PET-OMat-S (machine-learned potential) gives Hf₂La₆Sc (Immm, orthorhombic) a bulk modulus of 33 GPa.